Simulation summary

Hf2ZrN4 [C2/m] by AM05 => calculated band gap 0.92 eV
BaIrSiO₆ [P312, trigonal], uniaxial strain ε = -1% along [112̄0] by HSE03 (remark: doubtful) => calculated band gap 0.72 eV
Ti₂TaRe₃ [P3m1, trigonal] by DFT-r2SCAN => calculated band gap 0.00 eV
ScBiS₃ [R3c, rhombohedral], uniaxial strain ε = -0.8% along [11̄00] by r²SCANh => calculated band gap 2.44 eV